First-principles data

Hf₂Au (I4/mmm), +4.5% biaxial strain in the (001) plane
functional: PET-OMat-S (machine-learned potential)
remark: without LO-TO splitting
ω_max(Γ): 156 cm-1

IrMoO₄ (Cmmm)
functional: PBE
remark: not the ground state; without LO-TO splitting
ω_max(Γ): 662 cm-1